Simulation summary

PBE gives an Au atom occupying a Pd lattice site (AuPd) in delta-Al3Pd2 (site fraction 1/12) an energy of substitution of 0.80 eV.
PET-OMAD-S (machine-learned potential) predicts that a Se atom occupying a C lattice site (Se_{C}) (next to 6 Ti) in RuVTiC in P-3m1 (site fraction 1/8) has an energy of substitution of 2.96 eV.
PBEsol gives an Al atom occupying a Si lattice site (AlSi) in Zr2Si in I4/mcm (site fraction 1/8) an energy of substitution of 1.58 eV.
LDA predicts that a Sb atom occupying a Ti lattice site (SbTi) in MoTiS2Se2 in P-6m2 (site fraction 1/4) (remark: doubtful: it includes the strain energy of another functional's geometry) has an energy of substitution of 4.77 eV.
LDA gives a Ti atom occupying a Hf lattice site (TiHf) in Zr2HfS6 in P-3m1 (site fraction 1/4) (remark: doubtful: it includes the strain energy of another functional's geometry) an energy of substitution of 0.97 eV.
PET-OMat-S (machine-learned potential) gives a La atom occupying a Th lattice site (LaTh) in ThB6 in Pm-3m (site fraction 1/4) an energy of substitution of -0.51 eV.
PBEsol predicts that a Fe atom occupying a Co lattice site (Fe_{Co}) in CoVSi in F-43m (site fraction 1/16) (remark: doubtful: it includes the strain energy of another functional's geometry) has an energy of substitution of 0.80 eV.
PBE predicts that Nb substituting for Zr (site 2 of 2) in HfZrH4 in Imma (1 in 4) (remark: doubtful: it includes the strain energy of another functional's geometry) has an energy of substitution of 1.26 eV.
rSCAN gives a Mg atom occupying an Al lattice site (MgAl) in AlInN2 in P3m1 (site fraction 1/9) (remark: doubtful: it includes the strain energy of another functional's geometry) an energy of substitution of 2.38 eV.
r²SCAN+D3(BJ)-ATM predicts that a Cu atom occupying a Be lattice site (CuBe) in Be3P2 in Ia-3 (site fraction 1/24) (remark: doubtful) has an energy of substitution of 0.62 eV.
PBE predicts that a Ge atom occupying a P lattice site (GeP) in GaPO4 in I-4 (site fraction 1/5) has an energy of substitution of 5.18 eV.
PBE+D3(BJ) predicts that a Bi atom occupying a Se lattice site (BiSe) (site 1 of 4) in MoWS2Se2 in P3m1 (site fraction 1/12) has an energy of substitution of 2.06 eV.
PBE gives a Se atom occupying a Sb lattice site (SeSb) in AlGaAsSb in P3m1 (biaxially strained by -2% in the ordered crystal's own (0001) plane, 1 out of 9) (remark: doubtful: it includes the strain energy of another functional's geometry) an energy of substitution of -0.79 eV.
PBEsol gives Sn substituting for Al in Mg2AlIn in P2/m (1 in 8) an energy of substitution of -0.45 eV.
PBE gives an I atom occupying a Cl lattice site (ICl) (site 3 of 3) in RbCs5Cl6 in P-3m1 (site fraction 1/18) (remark: doubtful: it includes the strain energy of another functional's geometry) an energy of substitution of 0.85 eV.
PBE predicts that a substitutional B impurity (BSi) in diamond cubic Si (site fraction 1/54) has an energy of substitution of 0.85 eV.
PBEsol gives a Pt atom occupying a Fe lattice site (PtFe) in CuNiFe in P3m1 (site fraction 1/9) an energy of substitution of -0.49 eV.
PET-OMAD-S+D3(BJ) (machine-learned potential) gives a Hf atom occupying an Y lattice site (HfY) (site 3 of 3) in InSc2Y3N6 in P3m1 (site fraction 1/9) an energy of substitution of -0.70 eV.
PBEsol predicts that a Mn atom occupying a Si lattice site (MnSi) in Ge7Si in P3m1 (site fraction 1/4) (remark: doubtful) has an energy of substitution of 1.75 eV.
LDA predicts that a Sb atom occupying a Sn lattice site (SbSn) in Si3Ge2Sn in P3m1 (site fraction 1/4) has an energy of substitution of 0.48 eV.
r2SCAN gives a Li atom occupying a Na lattice site (LiNa) in CaNa2OF2 in P4/mmm (site fraction 1/8) (remark: doubtful: it includes the strain energy of another functional's geometry) an energy of substitution of -0.29 eV.
PBE gives a Ga atom occupying a Zn lattice site (GaZn) (site 2 of 2) in ZnHgSe2 in P3m1 (site fraction 1/8) an energy of substitution of 0.67 eV.
PBE predicts that a Mn atom occupying a Cd lattice site (MnCd) in sphalerite-type CdSe (site fraction 1/16) (remark: doubtful: it includes the strain energy of another functional's geometry) has an energy of substitution of 0.31 eV.
PET-OMat-S (machine-learned potential) predicts that an As atom occupying a Ge lattice site (AsGe) in Si3C2Ge in P3m1 (site fraction 1/4) has an energy of substitution of 1.09 eV.
SCAN gives a Ga atom occupying a Ge lattice site (GaGe) in GeSiO4 in P-421m (site fraction 1/4) (remark: doubtful: it includes the strain energy of another functional's geometry) an energy of substitution of 1.35 eV.
MS2 gives Sn substituting for Al in Ga2AlAsSb2 in P3m1 (1 in 4) (remark: doubtful: it includes the strain energy of another functional's geometry) an energy of substitution of 1.19 eV.
PBE+D3(BJ) predicts that an As atom occupying a P lattice site (AsP) in Pd3P2S8 in P-3m1 (site fraction 1/4) has an energy of substitution of 1.12 eV.
LDA predicts that a N atom occupying a S lattice site (NS) in Zn2Mg2SSe3 in P3m1 (site fraction 1/4) (remark: doubtful: it includes the strain energy of another functional's geometry) has an energy of substitution of 2.57 eV.
PBEsol gives a Sn atom occupying an In lattice site (SnIn) in InAs in Pa-3 (site fraction 1/16) an energy of substitution of 0.48 eV.
LDA predicts that an As atom occupying a Ge lattice site (AsGe) (next to 1 Si and 3 Sn) in Sn2SiGe3 in P3m1 (site fraction 1/12) has an energy of substitution of 0.23 eV.
PBEsol gives Bi substituting for Mg in MgIn2HfO6 in P-3m1 (1 in 4) an energy of substitution of 2.61 eV.
PBEsol predicts that a C atom occupying a N lattice site (CN) (site 2 of 4) in Al4ScYN6 in Cm (site fraction 1/18) has an energy of substitution of 4.68 eV.